Computed values

dissociative ionization of gas-phase InBr₂ by electron impact to give InBr⁺ + Br + 2e⁻ by B2GP-PLYP-D3(BJ)//ωB97X-D3(BJ) (remark: not checked against measurements) → reaction threshold energy from thermochemistry at 0 K 10.62 eV
clean (110) surface of NiAl, MoCl5 adsorbed on a full inhibitor layer of aniline (bound by aniline → C6H6N* + ½ H2; 4.3 per nm²), 0.92 nm² supercell, gas pressure 10 Pa by transition-state theory on optB88-vdW//r2SCAN+rVV10 (remark: not checked against measurements; the adsorbed precursor is ionized, so this holds only at about one per cell; with estimated vibrations) → lg θeq for molecular adsorption at 400 °C, with no reactions considered -7.0
In-Ga-O in the amorphous phase (In:Ga at. ratio 1:2), Ga atom (bonded to 4 O; 3.30 Å from the defect) (the lower in coupling of 2 such) at an O vacancy (charge +2; the missing O was bonded to 4 Ga; nearest metals Ga at 2.1 Å, Ga at 2.1 Å, Ga at 2.1 Å, Ga at 2.2 Å and Ga at 3.3 Å) by HSE06 on r2SCAN geometries (remark: such values missed their lab check; a learned potential made the glass) → nuclear quadrupole coupling constant C_Q of ⁷¹Ga -17.0 MHz
TiN(001)/a-Al₂O₃/TiN(001) stack, Al atom (bonded to 4 O at 1.74 to 1.78 Å; 4.9 Å into the amorphous Al2O3 from the electrode's outer plane) in a stack by r2SCAN (remark: one small model of the interface; the stack has a lower, rebuilt form) → Al Bader charge (ground state) 2.57 e, electron gain Δn at the core-hole site (bands within ~1 eV of EF) 0.02
3C-SiC, Sn atom occupying a C lattice site by r2SCAN (remark: the spin is unsure) → number of unpaired electrons in the +1 charge state 1, number of unpaired electrons in the 0 charge state 0.0, m_loc(Sn), q = +1, PAW-sphere projection 0.24 Bohr magnetons
hydrogenated amorphous silicon nitride (a-SiN:H, 20 at.% H, Si₄₄N₆₂H₂₆ supercell), reaction Si-H + CH3OH → Si-OCH3 + H2 of one molecule with one Si-H bond, single 1.47 Å bond chosen as typical, d(Si–H) = 1.47 Å and d(Si–N) = 1.70, 1.73, 1.78 Å at the attacked Si, leaving H coordinated to 1 Si by r2SCAN+rVV10 (remark: the glass is a bond-switching model) → zero-point vibrational energy correction for the pre-reactive complex with respect to the separated molecule and glass 0.12 eV, transition-state ΔZPE with respect to the free molecule and the bare glass -0.01 eV, vibrational zero-point term in the reaction energy (starting from the free molecule and the gas-free glass, ending with the by-product as free gas) -0.15 eV
surface reaction SiH₃CH₂CHCH₂(a) → CH₂CHCH₂(a) + SiH₃(a) over Si-terminated IrSi(011) (axes b < a < c) by rev-vdW-DF2 (remark: it probably has a faster way to split) → C-Si bond length in the transition state (breaking bond) 2.31 Å, imaginary frequency of the transition state (magnitude, rigid slab) 498 1/cm, net QTAIM charge on the adsorbate in the transition state -0.60 e, zero-point energy correction to the forward activation energy -0.09 eV
(2×1)-reconstructed Si(100) with each dimer atom capped by a single H compared with amorphous SiO₂ bearing 4.1 OH/nm², initial uptake of (1-ethyl-1,4-cyclohexadiene)(ethylbenzene)ruthenium with no inhibitor, under 10 Pa of precursor by transition-state theory on r2SCAN+rVV10 (no better than guessing on published processes) (remark: this method missed its lab check on sticking probabilities; first steps on ideal surfaces, not a film's selectivity; one patch of a glass that a learned potential made; the limits are for a further step that takes 1 s or no time; the reference surface relaxed to a lower form; the slab has a lower form; this approach missed its lab check on selectivity; uptake on H-terminated Si is rough; uptake on SiO2 is rough) → lower-bound log10 uptake selectivity (rate on H-terminated Si over rate on SiO₂) at 150 °C -6.7, lower-bound log10 uptake selectivity (rate on H-terminated Si over rate on SiO₂) at 250 °C -6.7, lower-bound log10 uptake selectivity (rate on H-terminated Si over rate on SiO₂) at 350 °C -6.2, upper limit of the log10 uptake rate ratio, H-terminated Si vs. SiO₂, at 150 °C -2.3, upper limit of the log10 uptake rate ratio, H-terminated Si vs. SiO₂, at 250 °C 0.5, upper limit of the log10 uptake rate ratio, H-terminated Si vs. SiO₂, at 350 °C 1.4
the reaction SiHI* → SiI* + H* on tetragonal WSi2(112) by non-spin-polarized r2SCAN+rVV10//rev-vdW-DF2 (remark: the same calculation in rev-vdW-DF2 missed its lab check; these minima needn't be the lowest) → forward Eb with the local minimum just ahead of the TS on the path as initial state 0.064 eV, reverse activation barrier from the local minimum immediately after the transition state 0.115 eV
gaseous W(NH2)⁻, quintet, anion of: amidotungsten by ωB97X-D3(BJ) → ZPE 0.624 eV
bare TiN(100), C atom (bonded to 2 H and 2 C; one of 2 alike) of intact adsorbed (benzene)(1,3-cyclohexadiene)ruthenium, coverage 0.86 per nm² by RPBE ΔSCF on r2SCAN+rVV10 geometries (remark: its lab check passed, but had no case like this; partly dissociated, with a bond stretched by over 18%; the hole is probably overscreened in this small cell; a charge-transfer final state, so the main line may lie higher) → EB(C 1s) (EF = 0, calibrated to one experimental line) 285.67 eV
gaseous CHCl=CHCl, name: (Z)-1,2-dichloroethylene by r2SCAN-D4//ωB97X-D3(BJ) (remark: the ion is twisted about the double bond) → adiabatic ionization energy 9.21 eV
gas-phase reaction Ge(MeCp)2 → Ge(MeCp) + MeCp by r2SCAN-D4//PBE0-D3(BJ) (remark: not checked against measurements) → ΔH_diss(298 K) of the bond 243.4 kJ mol⁻¹
amorphous In-Zn oxide (In:Zn = 2:1), O atom (bonded to 4 In; 3.26 Å from the defect) at an O vacancy holding two H (charge +2; as one H on metal and a hydroxyl; the missing O was bonded to 4 In; nearest metals In at 2.1 Å, In at 2.2 Å, In at 2.7 Å, In at 3.1 Å and In at 3.5 Å) by r2SCAN (remark: such values missed their lab check; a learned potential made the glass) → electric quadrupole coupling constant C_Q of the O-17 nucleus 1.48 MHz, quadrupole asymmetry parameter η 0.22
HfCp2Me2 adsorbed on amorphous SiO2 with 4.1 OH per nm², non-dissociative adsorption, θ = 0.69 nm⁻² by r2SCAN+rVV10 (remark: one small patch, and a learned potential made the glass; the surface is metastable, as it has a lower form) → net Bader charge of the adsorbate 0.06 e, VL shift upon adsorption -0.06 eV
a 5-atom Mo cluster on W(110), unreacted with the surface by r2SCAN+rVV10 (remark: this method missed its lab check) → energy of the heaped or upright form less the flat-lying form 1.90 eV
reaction Mo(N(CH3)2)4* + H* → Mo(N(CH3)2)3* + HN(CH3)2* on Mo/N-terminated β-Mo2N(001) by harmonic transition-state theory on RPBE//rev-vdW-DF2 (remark: a lower path, on which other bonds change too, may exist) → log10 of the forward rate constant in site⁻¹ s⁻¹ at 200 °C and unit coverages 0.2, log10 of the forward rate constant in site⁻¹ s⁻¹ at 300 °C and unit coverages 2.6, log10 of the forward rate constant in site⁻¹ s⁻¹ at 400 °C and unit coverages 4.2, base-10 logarithm of the per-site reverse rate constant in s⁻¹ at 300 °C and unit coverages -14.0
reaction Ni(PF3)4(g) + SiH3CH3(g) → NiSi(s) + 4 PF3(g) + H2(g) + CH4(g) by optB88-vdW//rev-vdW-DF2 (remark: this method missed its lab check, putting depositions too far uphill) → reaction energy (electronic) 0.62 eV, thermodynamic driving force as ΔG of reaction at 200 °C, each gas at 1 bar -2.31 eV, thermodynamic driving force as ΔG of reaction at 300 °C, each gas at 1 bar -2.86 eV, thermodynamic driving force as ΔG of reaction at 400 °C, each gas at 1 bar -3.41 eV
Al(NMe2)3 adsorbed on amorphous Al2O3 with 7.2 OH per nm², coverage 0.90 per nm², reacted: AlC6H19N3 (with H from the surface, on Al and O) by HSE06-D3//r2SCAN+rVV10 (remark: not checked against measurements; one small patch, and a learned potential made the glass; counts from the monomer, though the vapour can be largely dimers; the surface is metastable, as it has a lower form; other products may be lower) → reactive adsorption energy from the gas (negative if exothermic) -3.39 eV
bare (10-10) face of hexagonal wurtzite ZnO, etch step *OH + *OH → *O + H2O(g) (H2O forming from OH and a neighbouring OH; once the site has reacted with 2 HCl), surface unit cell of 1.34 nm² by RPBE//r2SCAN+rVV10 (remark: not checked against measurements; the initial surface may have a lower form) → E_rxn to the isolated products 1.72 eV, energy change of the surface reaction up to the adsorbed products, without desorption 0.85 eV
wurtzite CoO(0001) with 5.7 bridging OH per nm² (a model of cobalt's native oxide) versus amorphous SiO2 with 4.1 OH per nm², initial uptake of (cyclopentadienyl)trimethoxohafnium with no inhibitor, under 10 Pa of precursor by transition-state theory on optB88-vdW//r2SCAN+rVV10 (no better than guessing on published processes) (remark: r2SCAN+rVV10 missed its lab check on sticking probabilities; first steps on ideal surfaces, not a film's selectivity; one patch of a glass that a learned potential made; the slab has a lower form; this approach missed its lab check on selectivity; this method nearly closes the oxide's gap) → log10 of the uptake rate on oxidised Co over that on SiO₂ at 150 °C 0.0, log10 of the uptake rate on oxidised Co over that on SiO₂ at 250 °C 0.0, log10 of the uptake rate on oxidised Co over that on SiO₂ at 350 °C 0.1
clean Cu(111) surface, reaction HfCp(NMe2)3 → Hf(C5H5)(NMe2)2* + NMe2* (HfCp(NMe2)3 = (cyclopentadienyl)tris(dimethylamido)hafnium) at a full inhibitor layer of acetylacetone (enol) (bound by Hacac → C5H7O2* + ½ H2; 2.7 per nm²), less one molecule per cell,, 1.48 nm² surface unit cell by r2SCAN+rVV10 (remark: not checked against measurements; the inhibitors move aside, over an unknown barrier) → reaction energy to the adsorbed products, relative to the separated reactants -0.19 eV
H2 adsorbed on Ru(10-15) precovered with 2.4 (EtCp) per nm², 1.69 nm² cell by optB88-vdW//rev-vdW-DF2 (remark: the same calculation in rev-vdW-DF2 missed its lab check on clean surfaces; it may split as it lands) → binding energy to the surface (negative if bound) -0.21 eV
gaseous Rh((CH3)3CNH)(CH2CHCH2)2 by ωB97X-D3(BJ) → net dipole moment 1.93 D
surface decomposition of Ti(CH₃)Cl₃* to Ti(CH₂)Cl₃* + H* on the Si termination of TiSi₂(111) in the C54 phase by harmonic transition-state theory on rev-vdW-DF2 (remark: this method missed its lab check on barriers) → log10 of the rate constant of the forward reaction in s⁻¹ at 200 °C 3.8, log10 of the rate constant of the forward reaction in s⁻¹ at 300 °C 5.4, log10 of the rate constant of the forward reaction in s⁻¹ at 400 °C 6.5, base-10 logarithm of the per-site reverse rate constant in s⁻¹ at 300 °C and unit coverages 5.6, reactive sticking coefficient at 300 °C (log10) -3.5
protolytic elimination of HCl from SiCl₄ + CH₃OH to form SiCl₃OCH₃ in the gas phase by ωB97M-V//ωB97X-D3(BJ) → Eckart tunnelling factor κ at 100 °C for the highest TS 1.1, Eckart tunnelling factor κ at 200 °C for the highest TS 1, Eckart tunnelling factor κ at 300 °C for the highest TS 1, Eckart tunnelling factor κ at 400 °C for the highest TS 1
gaseous Zr(NMe2)(OH)3, name: (dimethylamido)trihydroxozirconium by ωB97M-V without VV10//ωB97X-D3(BJ) → net dipole moment 0.42 D
Cu6 cluster adsorbed on the bare theta-TaN(0001) surface with Ta termination, not reacted with the substrate by RPBE (remark: the same calculation in r2SCAN+rVV10 missed its lab check; a larger cell may hold a lower, longer shape) → energy of the heaped or upright form less the flat-lying form 1.12 eV
Ge on Te's site in free-standing monolayer 2H-MoTe2 by r2SCAN+rVV10+SOC (remark: such values missed their lab check) → trap level Et − Ev (0/-1) 0.90 eV, trap depth Ec − Et (0/-1) 0.14 eV, Fermi-level position of the 0/-1 charge-state transition, with the vacuum level as zero -4.04 eV, trap level Et − Ev (-1/-2) 1.55 eV, trap depth Ec − Et (-1/-2) -0.51 eV, Fermi-level position of the -1/-2 charge-state transition, with the vacuum level as zero -3.40 eV
free-standing ZrO₂ slab (parent phase: antipolar orthorhombic Pbca, orientation: (201), cation layers: 8), H₂O adsorbed on both surfaces at 3 per 75 Å² each, indexed to lattice parameters 10.1, 5.3 and 5.1 Å by PBEsol on r2SCAN+rVV10 geometries (remark: not checked against measurements) → ΔE vs. bulk m-phase (P21/c) and free H₂O at 0 K 167.1 meV per cation, E_rel of the parent crystal (reference: bulk monoclinic P21/c) 41.0 meV per cation
a-InGaZnO₄ obtained at a quenching rate of 3 K ps⁻¹, O atom (bonded to 2 In, 1 Ga and 1 Zn; 3.35 Å from the defect) at interstitial H (charge +1; as a hydroxyl; nearest metals Ga at 2.3 Å, Ga at 2.4 Å, In at 2.6 Å, Ga at 3.0 Å and Ga at 3.0 Å) by LAK on r2SCAN geometries (remark: such values missed their lab check; a learned potential made the glass) → electric quadrupole coupling constant C_Q of the O-17 nucleus 2.05 MHz
substitutional N on the S site in a freestanding puckered SnS monolayer by HSE06 (remark: such values missed their lab check) → trap level Et − Ev (+1/0) 0.46 eV, trap depth Ec − Et (+1/0) 1.77 eV, Fermi-level position of the +1/0 charge-state transition, with the vacuum level as zero -4.75 eV, trap level Et − Ev (0/-1) 0.76 eV, trap depth Ec − Et (0/-1) 1.47 eV, Fermi-level position of the 0/-1 charge-state transition, with the vacuum level as zero -4.45 eV